Simulation summary

HSE06 with spin–orbit coupling predicts that PtSe4 (P21/c) has a relaxation-time-normalized conductivity at room temperature (undoped, third-highest principal value) of 7.5 ×10¹⁸ per Ω m s, a relaxation-time-normalized conductivity at 600 K (undoped, third-highest principal value) of 11 ×10¹⁸ per Ω m s and a relaxation-time-normalized conductivity at 900 K (undoped, third-highest principal value) of 14 ×10¹⁸ per Ω m s.
HSE06 with spin–orbit coupling gives ThGeS (I4/mmm) an intrinsic a-axis conductivity per unit relaxation time (σ_a/τ) at room temperature of 620 ×10¹⁸ per Ω m s, an intrinsic a-axis conductivity per unit relaxation time (σ_a/τ) at T = 600 K of 580 ×10¹⁸ per Ω m s, an intrinsic a-axis conductivity per unit relaxation time (σ_a/τ) at T = 900 K of 560 ×10¹⁸ per Ω m s, a σ_c/τ (undoped, 300 K) of 36 ×10¹⁸ per Ω m s, a σ_c/τ (undoped, 600 K) of 35 ×10¹⁸ per Ω m s and a σ_c/τ (undoped, 900 K) of 35 ×10¹⁸ per Ω m s.
r²SCAN with spin–orbit coupling gives tetragonal ZnBeTe2 (P-4m2) an intrinsic a-axis conductivity per unit relaxation time (σ_a/τ) at T = 900 K of 4.9e-05 ×10¹⁸ per Ω m s and a σ_c/τ (undoped, 900 K) of 6.1e-05 ×10¹⁸ per Ω m s.
HSE06 with spin–orbit coupling predicts that tetragonal La5GaSe8 (I-4) has an undoped electrical conductivity over relaxation time at 900 K of 0.00019 ×10¹⁸ per Ω m s.
HSE06 with spin–orbit coupling gives CuSi2P3 (Imm2) an intrinsic a-axis conductivity per unit relaxation time (σ_a/τ) at room temperature of 0.037 ×10¹⁸ per Ω m s, an intrinsic a-axis conductivity per unit relaxation time (σ_a/τ) at T = 600 K of 1.3 ×10¹⁸ per Ω m s, an intrinsic a-axis conductivity per unit relaxation time (σ_a/τ) at T = 900 K of 5.6 ×10¹⁸ per Ω m s, a b-axis electrical conductivity per relaxation time σ/τ of the undoped material at room temperature of 0.0045 ×10¹⁸ per Ω m s, a b-axis electrical conductivity per relaxation time σ/τ of the undoped material at 600 K of 0.15 ×10¹⁸ per Ω m s and a b-axis electrical conductivity per relaxation time σ/τ of the undoped material at 900 K of 0.61 ×10¹⁸ per Ω m s.
HSE06 with spin–orbit coupling gives orthorhombic CaCuScTe2Se (Cmcm) an intrinsic a-axis conductivity per unit relaxation time (σ_a/τ) at T = 600 K of 0.0014 ×10¹⁸ per Ω m s, an intrinsic a-axis conductivity per unit relaxation time (σ_a/τ) at T = 900 K of 0.041 ×10¹⁸ per Ω m s, a b-axis electrical conductivity per relaxation time σ/τ of the undoped material at 600 K of 0.00072 ×10¹⁸ per Ω m s, a b-axis electrical conductivity per relaxation time σ/τ of the undoped material at 900 K of 0.021 ×10¹⁸ per Ω m s, a σ_c/τ (undoped, 600 K) of 0.00054 ×10¹⁸ per Ω m s and a σ_c/τ (undoped, 900 K) of 0.014 ×10¹⁸ per Ω m s.
r²SCAN with spin–orbit coupling gives monoclinic SrGa2As2 (P2/m) (remark: The undoped crystal's own electrons and holes change the coefficient by 10 μV/K or more up to 10¹⁹ per cm³ at 900 K, and the second set's often at heavier doping and lower temperature too. Those values hang on the gap, and on giving electrons and holes the same relaxation time. r2SCAN usually makes a gap too narrow. HSE06 gives these bands a gap of 0.83 eV) an undoped electrical conductivity over relaxation time at room temperature of 1.2e-05 ×10¹⁸ per Ω m s, an undoped electrical conductivity over relaxation time at 600 K of 0.0098 ×10¹⁸ per Ω m s and an undoped electrical conductivity over relaxation time at 900 K of 0.12 ×10¹⁸ per Ω m s.
r²SCAN with spin–orbit coupling predicts that tetragonal Mg2Ir5AlB2 (P4/mbm) (remark: The undoped crystal's own electrons and holes change the coefficient by 10 μV/K or more up to 10²¹ per cm³ at 300 K, up to 10²¹ at 600 K and up to 10²¹ at 900 K, and the second set's often at heavier doping and lower temperature too. Those values hang on the overlap, and on giving electrons and holes the same relaxation time. r2SCAN can close a real gap) has an intrinsic a-axis conductivity per unit relaxation time (σ_a/τ) at room temperature of 190 ×10¹⁸ per Ω m s, an intrinsic a-axis conductivity per unit relaxation time (σ_a/τ) at T = 600 K of 190 ×10¹⁸ per Ω m s, an intrinsic a-axis conductivity per unit relaxation time (σ_a/τ) at T = 900 K of 190 ×10¹⁸ per Ω m s, a σ_c/τ (undoped, 300 K) of 610 ×10¹⁸ per Ω m s, a σ_c/τ (undoped, 600 K) of 610 ×10¹⁸ per Ω m s and a σ_c/τ (undoped, 900 K) of 600 ×10¹⁸ per Ω m s.